Simulation summary

## Co2SrSbF8 in P-1
r2SCAN+U results
principal EFG component V_zz at the Sr site: -1.97 ×10²¹ V/m²
EFG asymmetry parameter η at the Sr site: 0.21
Sr quadrupolar coupling constant C_Q (absolute value): 14.5 MHz
highest nuclear quadrupole resonance frequency of strontium: 2.41 MHz
principal EFG component V_zz at the Co site: -3.78 ×10²¹ V/m²
EFG asymmetry parameter η at the Co site: 0.89

## ScBi2O4F in P4/mmm
r²SCAN results
principal EFG component V_zz at the Bi site: -37.7 ×10²¹ V/m²
EFG asymmetry parameter η at the Bi site: 0.00
Bi quadrupolar coupling constant C_Q (absolute value): 385 MHz
highest nuclear quadrupole resonance frequency of bismuth: 64.2 MHz
principal EFG component V_zz at the Sc site: -0.29 ×10²¹ V/m²
EFG asymmetry parameter η at the Sc site: 0.00

## IrLaPH in P4/nmm
r²SCAN results
principal EFG component V_zz at the H site: 0.01 ×10²¹ V/m²

## cesium magnesium fluoride Cs3MgF5 in I4/mcm
r²SCAN results
principal EFG component V_zz at the Mg site: -0.48 ×10²¹ V/m²
EFG asymmetry parameter η at the Mg site: 0.00
Mg quadrupolar coupling constant C_Q (absolute value): 2.29 MHz
highest nuclear quadrupole resonance frequency of magnesium: 0.688 MHz

## SmCsSiS4 in P212121
r2SCAN+rVV10 results
principal EFG component V_zz at the Cs site: 6.68 ×10²¹ V/m²
EFG asymmetry parameter η at the Cs site: 0.29
Cs quadrupolar coupling constant C_Q (absolute value): 0.554 MHz
highest nuclear quadrupole resonance frequency of cesium: 0.118 MHz
principal EFG component V_zz at the Si site: -1.21 ×10²¹ V/m²
EFG asymmetry parameter η at the Si site: 0.42

## Cs4BaU3S12 in Im-3m
r2SCAN+rVV10 results
principal EFG component V_zz at the Cs site: 3.82 ×10²¹ V/m²
EFG asymmetry parameter η at the Cs site: 0.00
Cs quadrupolar coupling constant C_Q (absolute value): 0.317 MHz
highest nuclear quadrupole resonance frequency of cesium: 0.068 MHz
principal EFG component V_zz at the Ba site: 0.00 ×10²¹ V/m²

## rubidium potassium indium chloride Rb3K2InCl6 in C2/m
r2SCAN+rVV10 results
principal EFG component V_zz at the K site: 0.38 ×10²¹ V/m²
EFG asymmetry parameter η at the K site: 0.06
K quadrupolar coupling constant C_Q (absolute value): 0.559 MHz
highest nuclear quadrupole resonance frequency of potassium: 0.280 MHz
principal EFG component V_zz at the In site: 0.63 ×10²¹ V/m²
EFG asymmetry parameter η at the In site: 0.64

## rubidium lead antimonide RbPbSb in Pnma
r2SCAN+rVV10 results
principal EFG component V_zz at the Sb site: -14.1 ×10²¹ V/m²
EFG asymmetry parameter η at the Sb site: 0.39
Sb quadrupolar coupling constant C_Q (absolute value): 185 MHz
highest nuclear quadrupole resonance frequency of antimony: 54.0 MHz